Computed values

At the HSEsol level, the (11-20) surface of CsLaTe2 (R-3m) (11.7 Å film) shows a calculated Eg^dir of 2.002 eV.

At the hybrid DFT (HSE06) level, a Mg atom occupying an Al lattice site (next to 4 N) in Al3N2As (#186) (1 of 24 replaced) shows an electronic DOS in a window of about ±0.4 eV centered on the Fermi energy of 0.060 states/eV per atom.

At the DFT (r2SCAN) level, a Zr atom occupying a La lattice site (next to 3 Rh) in La8Rh3Co (#166) (1 of 16 replaced) shows an electronic DOS in a window of about ±0.4 eV centered on the Fermi energy of 0.979 states/eV per atom.

According to hybrid DFT (HSE06), HfTaB4 (#191) (remark: doubtful) has an electronic DOS in a window of about ±0.4 eV centered on the Fermi energy of 0.207 states/eV per atom.

At the DFT (LDA) level, B1 HfC shows an electronic DOS in a window of about ±0.4 eV centered on the Fermi energy of 0.144 states/eV per atom.

According to hybrid DFT (HSE06), the (100) face of LaRuCoB2 (#119) (thickness t = 9.4 Å) has a calculated Eg of 0.00 eV.

At the DFT (LDA) level, a 2D sheet of CoCl3 (#162) (4 ML) shows an IP of 6.56 eV.

According to HSE12s, the (110) face of Hf3Zr2CN4 (#139) (thickness t = 9.1 Å) has a calculated Eg of 0.00 eV.